Simulation summary

Compound; Symmetry; System; Theory; Result; experiment
tetragonal MgZrP; P4/nmm, No. 129; -; DFT (r2SCAN); electronic density of states at the Fermi level N(E_F) 0.17 per eV per atom; -
monoclinic Y4GePS2; P2/m, No. 10; -; DFT (r2SCAN); "first-neighbor distance r(Y–Ge) 2.81 Å; first-neighbor distance r(Y–P) 2.81 Å; first-neighbor distance r(Y–S) 2.85 Å"; -
rhombohedral Mn4Ni8Ga3Ge; R-3m, No. 166; -; DFT (r2SCAN); electronic density of states at the Fermi level N(E_F) 0.64 per eV per atom; -
hexagonal SrLa2Ag6; P6/mmm, No. 191; -; DFT (r2SCAN); "average Bader volume of Sr 19.8 Å3; average Bader volume of La 24.1 Å3; average Bader volume of Ag 26.6 Å3"; -
monoclinic Tl3BiPo; P21/m, No. 11; -; r2SCAN+rVV10; "reflectivity for light of wavelength 450 nm 58 %; reflectivity for light of wavelength 550 nm 56 %; reflectivity for light of wavelength 633 nm 56 %; reflectivity for light of wavelength 650 nm 56 %"; -
orthorhombic BaGd2Se4; Pnma, No. 62; -; r2SCAN+rVV10; "energy above the hull (EAH) 0.0 meV/atom; atomisation energy per atom 5.37 eV/atom; density 6.23 g/cm³"; density 6.21 g/cm³ (CaFe2O4 type, X-ray density)
SnSeCl; P-1; -; r2SCAN+rVV10; "first-neighbor distance r(Sn–Cl) 2.39 Å; first-neighbor distance r(Sn–Se) 2.47 Å"; -
cubic Co2ZnSn; Fm-3m, No. 225; -; DFT (r2SCAN); "unscreened Drude plasma frequency ħω_p 4.45 eV; lowest plasmon energy ħω_pl 18.23 eV; solar-weighted absorptance of an optically thick sample 49 %; visible light transmittance of a 10 nm film 30 %; average interband dielectric loss factor ε″ over the 800–2500 nm band 21"; -
orthorhombic RbVO2(HPO4); Pbca, No. 61; -; DFT (r2SCAN); "energy above the hull (EAH) 0.0 meV/atom; atomisation energy per atom 5.12 eV/atom; density 3.16 g/cm³"; -
Ca2In5Bi; Pbam; -; DFT (r2SCAN); "L* 91; a* coordinate in CIELAB color space 0.00; b* 1; C* 1"; -
orthorhombic Y4GaCSb; Cmcm, No. 63; antimony-121 Mössbauer spectra; DFT (r2SCAN); "δ_IS (Sb, rel. to InSb) 1.74 mm/s; quadrupolar coupling constant at the Sb nucleus 4.36 mm/s; V_zz(Sb) -9.95 ×10²¹ V/m²; η of the EFG at Sb 0.09"; -
Mg2CuGa3; Pmm2; -; DFT (r2SCAN); "elastic constant C44 45.4 GPa; elastic constant C55 4.2 GPa; elastic constant C66 18.6 GPa"; -